First-principles data

formula; space group; theory; result
strontium magnesium hydride (Sr2Mg3H10); C2/m, monoclinic; hybrid DFT (HSE06); calculated bandgap 3.87 eV
YRh4ZnGa2 intermetallic; P4/mmm, tetragonal; DFT (r2SCAN); "Drude plasma frequency 3.60 eV; square root of the mean-square Fermi velocity 6.15 ×10⁵ m/s; product of electrical resistivity ρ and carrier mean free path λ 26.2 ×10⁻¹⁶ Ω m²; ωp,min 3.52 eV; maximum plasma energy ħω_p 3.65 eV; resistivity–mean free path product along the best axis 25.7 ×10⁻¹⁶ Ω m²"